Computed values

C2Cl4N3Bi in Cmcm, no. 63 was studied in rVV10, where its volume equals 20.5 Å³ per atom.